monoclinic Cl4HgSn (space group C2/c) by r²SCAN+rVV10 -> electric field gradient Vzz at Sn -9.36 ×10²¹ V/m², asymmetry parameter η of the Sn EFG tensor 0.34